orthorhombic Ga1 Rb2 Sb2 (Pnma) by r2SCAN+rVV10 → electrons per atom (filled shells, Rb 4p) 6.0, band centre from the valence band top (filled shells, Rb 4p) -11.88 eV, electrons per atom (filled shells, Ga 4s) 1.2, band centre from the valence band top (filled shells, Ga 4s) -6.40 eV, electrons per atom (filled shells, Ga 4p) 2.1, electrons per atom (filled shells, Sb 5s) 1.6
monoclinic Br1 Cl1 I1 O1 Ta1 (C2/m) by r2SCAN+rVV10 → electrons per atom (filled shells, Br 4p) 5.3, band centre from the valence band top (filled shells, Br 4p) -2.52 eV, electrons per atom (filled shells, Cl 3p) 5.3, band centre from the valence band top (filled shells, Cl 3p) -3.17 eV
orthorhombic Mg1 Mn1 S4 Ti1 (Imma) by r²SCAN → electrons per atom (filled shells, Mn 3d) 5.2, band centre from the Fermi level (filled shells, Mn 3d) -3.20 eV, electrons per atom (filled shells, Ti 3d) 2.5, band centre from the Fermi level (filled shells, Ti 3d) -3.46 eV, electrons per atom (filled shells, S 3p) 5.0, band centre from the Fermi level (filled shells, S 3p) -3.44 eV
monoclinic Ca2 Co1 Nb1 O6 (P21/c) by r2SCAN+U → electrons per atom (filled shells, Co 3d) 7.1, band centre from the valence band top (filled shells, Co 3d) -2.13 eV, electrons per atom (filled shells, Nb 4d) 2.6, band centre from the valence band top (filled shells, Nb 4d) -3.96 eV, electrons per atom (filled shells, O 2p) 5.1, band centre from the valence band top (filled shells, O 2p) -2.50 eV
rhombohedral Br8 Co2 K3 (R-3m) by r2SCAN+U+rVV10 → electrons per atom (filled shells, K 3p) 6.0, band centre from the Fermi level (filled shells, K 3p) -12.45 eV, electrons per atom (filled shells, Co 3d) 7.3, band centre from the Fermi level (filled shells, Co 3d) -3.21 eV, electrons per atom (filled shells, Br 4p) 5.6, band centre from the Fermi level (filled shells, Br 4p) -1.54 eV
cubic Fe1 Hf1 Ir1 Ti1 (F-43m) by r²SCAN → electrons per atom (filled shells, Hf 5d) 3.1, band centre from the Fermi level (filled shells, Hf 5d) -3.08 eV, electrons per atom (filled shells, Ti 3d) 2.8, band centre from the Fermi level (filled shells, Ti 3d) -2.41 eV, electrons per atom (filled shells, Fe 3d) 6.9, band centre from the Fermi level (filled shells, Fe 3d) -1.87 eV
triclinic C22H10Cl4N2 (P-1) by r2SCAN+rVV10 → electrons per atom (filled shells, Cl 3p) 5.0, band centre from the valence band top (filled shells, Cl 3p) -4.48 eV
rhombohedral Ir6 Ta7 (R-3m) by r²SCAN → electrons per atom (filled shells, Ta 5d) 4.0, band centre from the Fermi level (filled shells, Ta 5d) -2.64 eV, electrons per atom (filled shells, Ir 5d) 7.8, band centre from the Fermi level (filled shells, Ir 5d) -3.76 eV
monoclinic Al1 Ge1 Sc2 (P21/m) by r²SCAN → electrons per atom (filled shells, Ge 4p) 3.3, band centre from the Fermi level (filled shells, Ge 4p) -2.83 eV
Rb2MgU2S6 (C2/m) by r2SCAN+rVV10 → electrons per atom (filled shells, Rb 4p) 6.0, band centre from the Fermi level (filled shells, Rb 4p) -11.80 eV, electrons per atom (filled shells, U 6d) 2.4, electrons per atom (filled shells, U 5f) 2.9, band centre from the Fermi level (filled shells, U 5f) -1.22 eV, electrons per atom (filled shells, S 3p) 4.7
NiTi4Te8 (C2/m) by r2SCAN+rVV10 → electrons per atom (filled shells, Te 5p) 4.4, band centre from the Fermi level (filled shells, Te 5p) -3.31 eV
monoclinic Nb1 O12 P2 S1 Sc1 (Cc) by r²SCAN → electrons per atom (filled shells, Sc 3d) 1.1, band centre from the valence band top (filled shells, Sc 3d) -3.72 eV, electrons per atom (filled shells, Nb 4d) 2.5, band centre from the valence band top (filled shells, Nb 4d) -4.94 eV, electrons per atom (filled shells, P 3p) 1.0, band centre from the valence band top (filled shells, P 3p) -5.07 eV
tetragonal Al4 Au3 Ca2 Ge1 (P-4m2) by r²SCAN → electrons per atom (filled shells, Au 5d) 9.6, band centre from the Fermi level (filled shells, Au 5d) -5.60 eV, electrons per atom (filled shells, Al 3p) 2.5, band centre from the Fermi level (filled shells, Al 3p) -3.33 eV, electrons per atom (filled shells, Ge 4s) 1.4, band centre from the Fermi level (filled shells, Ge 4s) -8.64 eV
tetragonal Dy5 Tl3 (I4/mcm) by r²SCAN → electrons per atom (filled shells, Dy 5d) 1.9, band centre from the Fermi level (filled shells, Dy 5d) -1.59 eV, electrons per atom (filled shells, Tl 6s) 1.3, band centre from the Fermi level (filled shells, Tl 6s) -6.99 eV, electrons per atom (filled shells, Tl 6p) 2.6, band centre from the Fermi level (filled shells, Tl 6p) -1.67 eV
hexagonal Fe6 Ge6 Zn1 (P6/mmm) by r²SCAN → electrons per atom (filled shells, Ge 4p) 3.0, band centre from the Fermi level (filled shells, Ge 4p) -4.11 eV
orthorhombic Ge1 Y2 Zn3 (Fmmm) by r²SCAN → electrons per atom (filled shells, Y 4d) 2.5, band centre from the Fermi level (filled shells, Y 4d) -2.14 eV, electrons per atom (filled shells, Zn 3d) 9.9, band centre from the Fermi level (filled shells, Zn 3d) -7.51 eV, electrons per atom (filled shells, Ge 4s) 1.5, band centre from the Fermi level (filled shells, Ge 4s) -8.95 eV
monoclinic Cl3 Gd5 O10 Te2 (C2/m) by r²SCAN → electrons per atom (filled shells, Te 5p) 1.9, band centre from the valence band top (filled shells, Te 5p) -4.32 eV, electrons per atom (filled shells, Cl 3p) 5.5, band centre from the valence band top (filled shells, Cl 3p) -1.62 eV, electrons per atom (filled shells, O 2p) 4.9, band centre from the valence band top (filled shells, O 2p) -2.17 eV
trigonal Cd2 O7 Rb2 Si2 (P-31m) by r²SCAN → electrons per atom (filled shells, O 2p) 5.3, band centre from the valence band top (filled shells, O 2p) -2.36 eV
C24H20AsI (I-4) by r2SCAN+rVV10 → electrons per atom (filled shells, I 5p) 5.8, band centre from the valence band top (filled shells, I 5p) -0.06 eV
trigonal Ag12 Al7 Sc2 (P-3) by r²SCAN → electrons per atom (filled shells, Sc 3d) 1.9, band centre from the Fermi level (filled shells, Sc 3d) -1.74 eV, electrons per atom (filled shells, Ag 4d) 9.8, band centre from the Fermi level (filled shells, Ag 4d) -5.52 eV, electrons per atom (filled shells, Al 3p) 2.6, band centre from the Fermi level (filled shells, Al 3p) -3.33 eV
rhombohedral K2 Ni1 O6 P2 (R-3m) by r2SCAN+U → electrons per atom (filled shells, O 2p) 5.1, band centre from the valence band top (filled shells, O 2p) -3.14 eV
monoclinic H2 Na1 O8 P2 Sc1 (Cc) by r²SCAN → electrons per atom (filled shells, Sc 3d) 1.1, band centre from the valence band top (filled shells, Sc 3d) -3.27 eV, electrons per atom (filled shells, H 1s) 0.4, band centre from the valence band top (filled shells, H 1s) -7.29 eV, electrons per atom (filled shells, P 3p) 1.1, band centre from the valence band top (filled shells, P 3p) -4.92 eV
orthorhombic As2 Au1 Pd5 (Immm) by r²SCAN → electrons per atom (filled shells, As 4p) 3.4, band centre from the Fermi level (filled shells, As 4p) -4.64 eV
Ca2PtGe2Si (Fmmm) by r²SCAN → electrons per atom (filled shells, Si 3p) 3.2, band centre from the Fermi level (filled shells, Si 3p) -3.20 eV
cubic B1 Fe3 Pa1 (Pm-3m) by r²SCAN → electrons per atom (filled shells, B 2p) 2.6, band centre from the Fermi level (filled shells, B 2p) -4.44 eV
hexagonal neptunium trifluoride (NpF3) (P63/mmc) by r2SCAN+U → electrons per atom (filled shells, Np 6d) 0.9, band centre from the valence band top (filled shells, Np 6d) -6.61 eV, electrons per atom (filled shells, Np 5f) 4.2, band centre from the valence band top (filled shells, Np 5f) -0.20 eV, electrons per atom (filled shells, F 2p) 5.5, band centre from the valence band top (filled shells, F 2p) -5.76 eV
orthorhombic Rb2 Sb1 Sn1 (Pbcm) by r2SCAN+rVV10 → electrons per atom (filled shells, Sb 5s) 1.7, band centre from the Fermi level (filled shells, Sb 5s) -9.25 eV, electrons per atom (filled shells, Sb 5p) 4.1, band centre from the Fermi level (filled shells, Sb 5p) -2.33 eV
ZnNbO3F (C2/m) by r²SCAN → electrons per atom (filled shells, F 2p) 5.7, band centre from the valence band top (filled shells, F 2p) -3.79 eV
CaNiIr2Ga4 (R-3m) by r²SCAN → electrons per atom (filled shells, Ni 3d) 8.9, band centre from the Fermi level (filled shells, Ni 3d) -2.16 eV, electrons per atom (filled shells, Ir 5d) 8.1, band centre from the Fermi level (filled shells, Ir 5d) -3.05 eV, electrons per atom (filled shells, Ga 4s) 1.2, band centre from the Fermi level (filled shells, Ga 4s) -7.14 eV
orthorhombic Ba5 Ga4 S7 Te4 (Imm2) by r2SCAN+rVV10 → electrons per atom (filled shells, Ba 5p) 6.0, band centre from the valence band top (filled shells, Ba 5p) -12.56 eV, electrons per atom (filled shells, Ga 4s) 1.0, band centre from the valence band top (filled shells, Ga 4s) -7.28 eV, electrons per atom (filled shells, Ga 4p) 1.9, electrons per atom (filled shells, Te 5s) 1.7
tetragonal Al1 As1 O1 V1 (P4/nmm) by r²SCAN → electrons per atom (filled shells, As 4p) 3.8, band centre from the Fermi level (filled shells, As 4p) -2.82 eV, electrons per atom (filled shells, O 2p) 5.1, band centre from the Fermi level (filled shells, O 2p) -6.67 eV
monoclinic Mn3 O16 Te2 Ti3 (Cm) by r2SCAN+U → electrons per atom (filled shells, Te 5p) 1.2, band centre from the valence band top (filled shells, Te 5p) -7.30 eV, electrons per atom (filled shells, O 2p) 5.0, band centre from the valence band top (filled shells, O 2p) -4.27 eV